Simulation summary

With SevenNet-l3i5+D3(BJ) (machine-learned potential), we obtain for AlNO4 (space group P3221) a GH of 36.67 GPa, an E_VRH of 94.36 GPa, an elastic stiffness coefficient c11 of 101.1 GPa, an elastic stiffness coefficient c12 of 49.55 GPa, an elastic stiffness coefficient c13 of 52.00 GPa and an elastic stiffness coefficient c33 of 173.2 GPa.